DFT results

InGaZnO$_4$ in the amorphous state, O atom (bonded to 1 In, 1 Ga and 1 Zn; 3.15 Å from the defect) at an O vacancy (charge +2; the missing O was bonded to 2 Ga and 1 Zn; nearest metals Ga at 2.3 Å, Zn at 2.4 Å, Ga at 2.4 Å, Ga at 3.1 Å and In at 3.5 Å) by LAK on r2SCAN geometries (remark: such values missed their lab check; a learned potential made the glass) -> nuclear quadrupole coupling constant C_Q of ¹⁷O 4.03 MHz